the reactant complex of the gas-phase reaction MoO2Br2 + cyclo[NHSiH2NHSiH2] → MoO(cyclo[NSiH2NHSiH2])(OH)Br2, singlet; second reactant: a molecular model of a silazane ring of two Si; surface modeled: silicon nitride; ωB97X-D3(BJ); sum of Hirshfeld atomic charges Σq over the fragment from reactant 1: -0.20 e